Al3NiTa2 in P63/mmc by HSE06 => volume 15 Å³ per atom
ordered Eu5Mg0.5Cd0.5 in I4/mmm by PBEsol => lowest optical phonon at the zone centre (negative if imaginary) 39.14 cm⁻¹
FeEu2H6 in Fm-3m by PBEsol+U => lowest optical phonon at the zone centre (negative if imaginary) 107.1 cm⁻¹
Si2S3O in C2, +1% biaxial strain in the (010) plane by HSE12s => volume 21 Å³ per atom